Computed values

With B3LYP-D4/C-PCM with no outer waters, we obtain for Sn(NH<sub>3</sub>)(OH)(H<sub>2</sub>O)<sub>2</sub>⁺ (aq) (distorted seesaw, singlet) a bond length from Sn to ammonia of 2.309 Å, a bond length from Sn to hydroxide of 2.079 Å and a bond length from Sn to water of 2.558 Å.